- strontium manganese gallium oxide SrMnGa2O6 (#88): r²SCAN+U crystal density 4.60 g/cm³, energy above the convex hull of competing phases 116 meV per atom
- vanadium nickel carbide VNiC (#28): r²SCAN (remark: the magnetic order is undecided) largest local moment 0.81 μ_B, μ_0M_s 0.20 T, magnitude of the spin polarization at the Fermi level 44 %, ferromagnetic stabilization energy relative to the lowest competing magnetic order 0.0 meV per magnetic atom
- intermetallic HfMn3Co3Ni (#166): r²SCAN crystal density 9.31 g/cm³, energy above the convex hull of competing phases 26 meV per atom, energy of cohesion 4.64 eV per atom, density of states at the Fermi energy 0.23 per eV per atom
- intermetallic ZrCo4In (#216): r²SCAN largest local moment 1.86 μ_B, μ_0M_s 0.91 T, magnitude of the spin polarization at the Fermi level 43 %, ferromagnetic stabilization energy relative to the lowest competing magnetic order 40 meV per magnetic atom
- intermetallic Ca2CuIn (#176): r²SCAN average volume per atom 28.3 Å³/atom
- calcium mercury oxide CaHg2O3 (#2): r²SCAN net magnetic moment μ 0.00 μB per atom
- Mn2Hf3MoN3 (Cmme): GGA-PBEsol elastic shear modulus 165 GPa, tensile modulus 412 GPa
- niobium nickel arsenide NbNi2As3 (#62): r²SCAN+rVV10 average volume per atom 15.1 Å³/atom
- Cr2WO4Cl4 (#141): r²SCAN+U average volume per atom 25.7 Å³/atom
- titanium vanadium cobalt boride Ti4VCo2B12 (#71): r²SCAN elastic shear modulus 243 GPa, tensile modulus 563 GPa
- cobalt chromium zirconium oxide CoCrZrO5 (#14): r²SCAN+U theoretical smallest direct gap 0.73 eV
- Mn2SiO4 (Fddd): HSE largest local moment 4.15 μ_B, μ_0M_s 0.00 T, ferromagnetic stabilization energy relative to the lowest competing magnetic order -42 meV per magnetic atom; vs experimental value: Mn2SiO4 (tephroite, Pnma): ordered moment = 2.56 μB (single crystal, for Mn, 20 K, M1 site, antiferromagnetic component, in applied magnetic field, polarized neutron diffraction)
- magnesium tungsten cobalt phosphide MgW2CoP4 (#164): r²SCAN+rVV10 net magnetic moment μ 0.00 μB per atom
- C9S(100) slab (#12): r²SCAN+rVV10 surface energy 0.18 J/m²
- nickel tantalum nitride NiTaN2 (#166): r²SCAN E_form -0.57 eV per atom
- K3Mn5Al3SbO18 (#1): r²SCAN+rVV10 (remark: the magnetic order is undecided) net magnetic moment μ 0.27 μB per atom
- lanthanum ytterbium telluride La2Yb2Te5 (#62): r²SCAN+rVV10 E_form -1.83 eV per atom
- thulium chromium germanide TmCrGe (#74): r²SCAN (remark: 4f moments left out) net magnetic moment μ 0.00 μB per atom
- bismuth ruthenium tantalum oxide BiRuTaO7 (#2): r²SCAN+rVV10 largest local moment 0.84 μ_B, μ_0M_s 0.00 T, ferromagnetic stabilization energy relative to the lowest competing magnetic order -33 meV per magnetic atom
- nickel aluminum zirconium nitride NiAl2ZrN4 (#160): r²SCAN theoretical smallest direct gap 2.22 eV
- NbMnAuSnSi (#36): r²SCAN E_form -0.25 eV per atom
- intermetallic Sc3Fe2RuGa9 (#123): r²SCAN current spin polarization along the optimal direction 4 %, largest altermagnetic band splitting 0.57 eV, mean altermagnetic spin-splitting energy ⟨ΔE⟩ 0.102 eV, energy of the lowest non-altermagnetic order relative to the lowest altermagnetic order -10.8 meV per magnetic atom
- tungsten boride W4B (#115): r²SCAN average volume per atom 13.7 Å³/atom
- iron gallium germanide FeGa2Ge (#102), (111) surface plane, spin-unpolarized: r²SCAN (remark: may be polar) surface energy 0.96 J/m²